{"compound": "GaAl6BN8", "space_group": "F-43m, No. 216", "system": "at 4.5 GPa", "method": "TASK", "calculated bandgap energy [eV]": 4.5}